La₆CoRhC₈ (space group P-1) by MACE-MPA-0 (machine-learned potential) → Voigt–Reuss–Hill shear modulus 23.49 GPa, E_Hill 64.79 GPa, ω_max(Γ) of the simulation cell 1406 cm^-1, mixing enthalpy with respect to C2/m La₃CoC₄ and C2/m La₃RhC₄ 1.094 meV atom⁻¹, Poisson's ratio from the Hill-averaged bulk and shear moduli 0.379, polycrystalline longitudinal elastic wave velocity vl 4.309 km s⁻¹
Ba4Sr3Ca2 (space group C2/m) by PET-MAD-S 1.6 (machine-learned potential) → Voigt–Reuss–Hill shear modulus 4.35 GPa, E_Hill 11.54 GPa, Poisson's ratio from the Hill-averaged bulk and shear moduli 0.327, polycrystalline longitudinal elastic wave velocity vl 2.392 km s⁻¹, vt (polycrystal) 1.212 km s⁻¹, Debye temperature from elastic wave velocities 106.0 K
Hg₂ZnTe₃ (space group Cc) by Stillinger-Weber (force field) → Voigt–Reuss–Hill shear modulus 16.07 GPa, E_Hill 43.14 GPa, Poisson's ratio from the Hill-averaged bulk and shear moduli 0.342, polycrystalline longitudinal elastic wave velocity vl 3.011 km s⁻¹, vt (polycrystal) 1.475 km s⁻¹, Debye temperature from elastic wave velocities 155.6 K
PdNi₄ (space group I4/mmm) by MEAM (force field) → Voigt–Reuss–Hill shear modulus 81.17 GPa, E_Hill 212.8 GPa, elastic tensor component C11 325.7 GPa, elastic tensor component C12 97.23 GPa, elastic tensor component C13 150.0 GPa, elastic tensor component C33 242.2 GPa
Mn6Fe2Co3Ge (space group Amm2) by PET-OMat-S (machine-learned potential) → Voigt–Reuss–Hill shear modulus 73.57 GPa, E_Hill 184.0 GPa, ω_max(Γ) of the simulation cell 299.9 cm^-1, mixing enthalpy with respect to Cmmm Mn₆Co₅Ge and Cmmm Mn₆Fe₅Ge 13.21 meV atom⁻¹, Poisson's ratio from the Hill-averaged bulk and shear moduli 0.251, polycrystalline longitudinal elastic wave velocity vl 5.259 km s⁻¹
Au₅Ag₆Cu (space group Immm) by EAM (force field) → Voigt–Reuss–Hill shear modulus 36.36 GPa, E_Hill 100.3 GPa, Poisson's ratio from the Hill-averaged bulk and shear moduli 0.379, polycrystalline longitudinal elastic wave velocity vl 3.617 km s⁻¹, vt (polycrystal) 1.595 km s⁻¹, Debye temperature from elastic wave velocities 210.9 K
YSc₄N₅ (space group I4/m) by PBEsol → Voigt–Reuss–Hill shear modulus 152.1 GPa, E_Hill 364.1 GPa, elastic tensor component C11 404.9 GPa, elastic tensor component C12 99.56 GPa, elastic tensor component C13 99.15 GPa, elastic tensor component C33 395.6 GPa
Rb₂GeBr₂I₂ (space group I4/mmm) by PET-OMat-S+D3(BJ) (machine-learned potential) → Voigt–Reuss–Hill shear modulus 6.39 GPa, E_Hill 17.00 GPa, elastic tensor component C11 40.39 GPa, elastic tensor component C12 7.22 GPa, elastic tensor component C13 6.27 GPa, elastic tensor component C33 30.64 GPa
ordered Ba₀.₇₅Sr₀.₂₅LaNSe (space group P1) by PET-OMat-S (machine-learned potential) → Voigt–Reuss–Hill shear modulus 17.62 GPa, E_Hill 45.85 GPa, ω_max(Γ) of the simulation cell 515.0 cm^-1, mixing enthalpy with respect to Pca21 BaLaNSe and Pca21 SrLaNSe 6.825 meV atom⁻¹, Poisson's ratio from the Hill-averaged bulk and shear moduli 0.301, polycrystalline longitudinal elastic wave velocity vl 3.546 km s⁻¹
YRhZn₄ (space group F-43m) by PET-OMat-S (machine-learned potential) → Voigt–Reuss–Hill shear modulus 49.92 GPa, E_Hill 129.6 GPa, elastic tensor component C11 173.1 GPa, elastic tensor component C12 73.62 GPa, elastic tensor component C44 50.04 GPa, Poisson's ratio from the Hill-averaged bulk and shear moduli 0.298
ZnTeO3 (space group Pnma) by MACE-MPA-0 (machine-learned potential) → Voigt–Reuss–Hill shear modulus 33.55 GPa, E_Hill 90.35 GPa, Poisson's ratio from the Hill-averaged bulk and shear moduli 0.346, polycrystalline longitudinal elastic wave velocity vl 4.746 km s⁻¹, vt (polycrystal) 2.300 km s⁻¹, Debye temperature from elastic wave velocities 330.5 K
MnFe₂CoNi₂ (space group P4mm) by PET-OMat-S (machine-learned potential) → Voigt–Reuss–Hill shear modulus 93.28 GPa, E_Hill 227.3 GPa, elastic tensor component C11 296.1 GPa, elastic tensor component C12 -6.19 GPa, elastic tensor component C13 100.3 GPa, elastic tensor component C33 235.7 GPa